Computed values

NbTiMoS6 [P3m1, trigonal] by r2SCAN+rVV10 (remark: doubtful: the average over energy may be far from the value at the Fermi level itself, and can even change the other way) -> density of states within about 0.2 eV of the Fermi level 0.469 states/eV per atom